| Crystal | Space group | Method | Result |
|---|---|---|---|
| AgSn<sub>2</sub>(PO<sub>4</sub>)<sub>3</sub> | R-3c | r2SCAN meta-GGA | C<sub>11</sub> 224 GPa; C<sub>12</sub> 109 GPa; C<sub>13</sub> 99.9 GPa; C<sub>33</sub> 184 GPa; C<sub>44</sub> 61.7 GPa; C<sub>14</sub> -8.7 GPa |
| HfNbMo | Imma | r2SCAN meta-GGA | worst-axis resistivity scaling figure of merit ρ<sub>0</sub> × λ 11.8 ×10⁻¹⁶ Ω m² |
| Ca<sub>5</sub>Au<sub>4</sub>Zn | P4/mmm | r2SCAN meta-GGA | imaginary part of the dielectric constant due to interband transitions at 0.5 eV 20; imaginary part of the dielectric constant due to interband transitions at 0.75 eV 8.9; imaginary part of the dielectric constant due to interband transitions at 1 eV 5.0; imaginary part of the dielectric constant due to interband transitions at 1.25 eV 3.9; imaginary part of the dielectric constant due to interband transitions at 1.5 eV 3.3; imaginary part of the dielectric constant due to interband transitions at 2 eV 3.1 |
| CuScSnTe3 | P21/m | r2SCAN+rVV10 | principal EFG component V<sub>zz</sub> at the Cu site 1.21 ×10²¹ V/m²; Cu quadrupolar asymmetry parameter η<sub>Q</sub> 0.36; absolute value of the nuclear quadrupole coupling constant of copper 6.41 MHz; highest nuclear quadrupole resonance frequency of copper 3.27 MHz; principal EFG component V<sub>zz</sub> at the Sc site -1.10 ×10²¹ V/m²; Sc quadrupolar asymmetry parameter η<sub>Q</sub> 0.00 |
| K2PtBr6 | C2/m | r2SCAN+rVV10 | mean atoms-in-molecules (AIM) basin volume for K 21.9 Å3; mean atoms-in-molecules (AIM) basin volume for Pt 16.0 Å3; mean atoms-in-molecules (AIM) basin volume for Br 34.4 Å3 |
| HfNbMn2 | I4/mmm | r2SCAN meta-GGA | elastic shear modulus 70.0 GPa; modulus of elasticity 175 GPa; Poisson coefficient 0.25; ρ<sub>calc</sub> 9.30 g/cm³; inverse volume compressibility 116 GPa; elastic anisotropy index Aᵁ 0.79 |
| Y<sub>7</sub>FeCl<sub>12</sub> | R-3 | r2SCAN+rVV10 | net magnetization 0.00 μB per atom |
| Ag14AuAs | Amm2 | r2SCAN meta-GGA | Ag 4d PDOS at E<sub>F</sub> (states/eV/Ag atom) 0.040; Au 5d PDOS at E<sub>F</sub> (states/eV/Au atom) 0.080; As 4s PDOS at E<sub>F</sub> (states/eV/As atom) 0.047; As 4p PDOS at E<sub>F</sub> (states/eV/As atom) 0.57 |
| Ca5Co2Sc2O12 | C2 | r2SCAN+U | C<sub>11</sub> 201 GPa; C<sub>12</sub> 70.3 GPa; C<sub>13</sub> 90.4 GPa; C<sub>22</sub> 189 GPa; C<sub>23</sub> 69.6 GPa; C<sub>33</sub> 233 GPa |
| BaInSn<sub>3</sub> | Cmcm | r2SCAN meta-GGA | mean atoms-in-molecules (AIM) basin volume for Ba 30.6 Å3; mean atoms-in-molecules (AIM) basin volume for In 28.5 Å3; mean atoms-in-molecules (AIM) basin volume for Sn 33.6 Å3 |
| Ag6Ga8Sn | R-3 | r2SCAN meta-GGA | N(E<sub>F</sub>) including spin-orbit coupling 0.36 per eV per atom |
| Mg<sub>10</sub>PtBi<sub>4</sub> | I4/m | r2SCAN+rVV10 | Bader partial charge averaged over Mg sites 1.49 e; Bader partial charge averaged over Pt sites -5.08 e; Bader partial charge averaged over Bi sites -2.45 e |